DFT results

## Pd<sub>4</sub>AuSn (#12)
r2SCAN meta-GGA results
interband ε2 (0.5 eV): 52
interband ε2 (0.75 eV): 44
interband ε2 (1 eV): 33
interband ε2 (1.25 eV): 26
interband ε2 (1.5 eV): 22
interband ε2 (2 eV): 15

## Ta5Al3B (P63/mcm)
r2SCAN meta-GGA results
mean Bader charge (Ta): 0.42 e
mean Bader charge (Al): -0.17 e
mean Bader charge (B): -1.59 e

## Ba<sub>4</sub>Lu<sub>6</sub>O<sub>13</sub> (#45)
r2SCAN meta-GGA results
mean Bader basin volume (Ba): 24.2 Å³
mean Bader basin volume (Lu): 12.9 Å³
mean Bader basin volume (O): 15.9 Å³

## LaNiAs<sub>2</sub> (#129)
r2SCAN meta-GGA results
band centre from the Fermi level (filled shells, As 4s): -11.04 eV
electrons per atom (filled shells, As 4p): 3.6
band centre from the Fermi level (filled shells, As 4p): -3.29 eV

## TlY(AsO<sub>4</sub>)<sub>2</sub> (#119)
r²SCAN shifted to the HSE06 gap results
refractive index at long wavelengths: 1.92
electronic permittivity: 3.69
refractive index at 589 nm: 1.97
birefringence at long wavelengths: 0.082
birefringence at 589 nm: 0.079
Abbe number: 26

## Ni<sub>2</sub>Rh<sub>2</sub>Ir<sub>5</sub> (#12)
r2SCAN meta-GGA results
mean Bader charge (Ni): 0.29 e
mean Bader charge (Rh): 0.01 e
mean Bader charge (Ir): -0.12 e

## Cu<sub>3</sub>Ni<sub>2</sub>RhO<sub>6</sub> (#12)
r²SCAN+U results
volume: 11.1 Å³/atom

## Na3Fe2(PO4)3 (C2/c)
r²SCAN+U results
net magnetic moment: 0.00 μB/atom

## PdGeTe<sub>4</sub> (#10)
r²SCAN+rVV10 results
band centre from the Fermi level (filled shells, Te 5s): -11.56 eV
electrons per atom (filled shells, Te 5p): 4.1
band centre from the Fermi level (filled shells, Te 5p): -3.33 eV

## LuCd<sub>3</sub> (#63)
r2SCAN meta-GGA results
shear modulus: 32.2 GPa
Young's modulus: 83.1 GPa
Poisson ratio: 0.29
density: 9.47 g/cm³
hydrostatic bulk modulus: 65.7 GPa
universal anisotropy index: 0.56

## C<sub>24</sub>H<sub>34</sub>N<sub>2</sub>O<sub>2</sub>Si<sub>2</sub> (#2)
HSE06 hybrid DFT results
calculated band gap: 5.07 eV

## MnSn<sub>5</sub>Cl<sub>12</sub> (#12)
r²SCAN+U+rVV10 results
energy above hull: 88 meV/atom
density: 3.51 g/cm³
formation energy with spin-orbit coupling: -1.128 eV/atom

## RbBBr<sub>4</sub> (#31)
r²SCAN+rVV10 results
nearest neighbours (B–Br): 2.02 Å
nearest neighbours (Rb–Br): 3.30 Å

## Pd<sub>2</sub>CuZn (#123)
r2SCAN meta-GGA results
formation energy: -0.41 eV/atom

## Rb2Na2OsO6 (C2/m)
r2SCAN meta-GGA results
cohesive energy with spin-orbit coupling: 4.10 eV/atom

## NbMoO<sub>4</sub> (#65)
r²SCAN+U results
electron mass (along b): 0.45 m_e
electron mass (along c): 0.77 m_e
electron mass (along a): 4.5 m_e

## Ni<sub>5</sub>Cu<sub>2</sub>Al (#139)
r2SCAN meta-GGA results
absorption of a small sphere in water (400 to 700 nm): 17 μm²/μm³
absorption of a small sphere in water (700 to 1350 nm): 3.5 μm²/μm³

## F₈RbRuTl₂ (P2/m, no. 10)
r²SCAN shifted to the HSE06 gap results
refractive index at 589 nm (at 38° from c): 1.64
refractive index at 589 nm (along b): 1.63
refractive index at 589 nm (at 31° from a): 1.83

## Pd<sub>6</sub>Au<sub>5</sub>S (#71)
r2SCAN meta-GGA results
plasma frequency: 3.49 eV
rms Fermi velocity: 4.50 ×10⁵ m/s
resistivity times mean free path: 19.0 ×10⁻¹⁶ Ω m²
lowest plasma frequency: 2.94 eV
highest plasma frequency: 4.03 eV
resistivity times mean free path along best axis: 14.5 ×10⁻¹⁶ Ω m²

## Ba<sub>2</sub>MgIr<sub>4</sub>Si<sub>4</sub> (#63)
r2SCAN meta-GGA results
states at the Fermi level per eV per atom of its element (Ba 5d): 0.51
states at the Fermi level per eV per atom of its element (Ir 5d): 0.40
states at the Fermi level per eV per atom of its element (Si 3p): 0.32

## Na<sub>3</sub>NbBr<sub>7</sub> (#8)
r²SCAN+rVV10 results
electron mass (along a): 4.2 m_e
electron mass (along b): 8.7 m_e

## MoMnFe (#166)
r2SCAN meta-GGA results
volume: 12.9 Å³/atom

## Sr<sub>2</sub>Au<sub>6</sub>Zn<sub>3</sub> (#167)
r2SCAN meta-GGA results
states at Fermi level with spin-orbit coupling: 0.35 per eV per atom

## cobalt phosphoselenide (CoPSe) (#14)
r²SCAN shifted to the HSE06 gap results
calculated onset above band gap: 0.64 eV
onset of direct absorption at 10 per μm: 2.09 eV
direct absorption at 589 nm: 10 per μm
efficiency of an ideal solar cell 0.5 μm thick by direct absorption: 15.2 %

## MnNi<sub>2</sub>ZnN (#123)
r2SCAN meta-GGA results
mean Bader basin volume (Mn): 10.4 Å³
mean Bader basin volume (Ni): 11.3 Å³
mean Bader basin volume (Zn): 13.6 Å³
mean Bader basin volume (N): 8.2 Å³

## RbBa(BF4)F2 (P1)
r²SCAN with spin–orbit coupling results
valence spin splitting: 0.00 meV
conduction spin splitting: 0.00 meV

## Ca2Cu5Al5 (Pmmm)
r2SCAN meta-GGA results
interband ε2 (3 eV): 12
interband ε2 (5 eV): 6.0

## Cu3AuS2 (R-3m)
r2SCAN meta-GGA results
mean Bader basin volume (Cu): 18.3 Å³
mean Bader basin volume (Au): 27.3 Å³
mean Bader basin volume (S): 21.5 Å³

## CsCo<sub>2</sub>InCl<sub>8</sub> (#148)
r²SCAN+U+rVV10 results
net magnetic moment: 0.00 μB/atom

## YRh<sub>2</sub>Sn<sub>4</sub> (#62)
r2SCAN meta-GGA results
electrons per atom (filled shells, Y 4d): 2.3
band centre from the Fermi level (filled shells, Y 4d): -2.88 eV
electrons per atom (filled shells, Rh 4d): 8.5
band centre from the Fermi level (filled shells, Rh 4d): -2.85 eV
electrons per atom (filled shells, Sn 5s): 1.4
band centre from the Fermi level (filled shells, Sn 5s): -7.96 eV

## V<sub>3</sub>InC (#63)
r2SCAN meta-GGA results
electrons per atom (filled shells, C 2p): 3.3
band centre from the Fermi level (filled shells, C 2p): -4.56 eV

## Eu2CdP2 (Cmc21)
r²SCAN+rVV10 results
plasma frequency: 0.65 eV
rms Fermi velocity: 2.07 ×10⁵ m/s
resistivity times mean free path: 273 ×10⁻¹⁶ Ω m²
lowest plasma frequency: 0.37 eV
highest plasma frequency: 0.98 eV
resistivity times mean free path along best axis: 133 ×10⁻¹⁶ Ω m²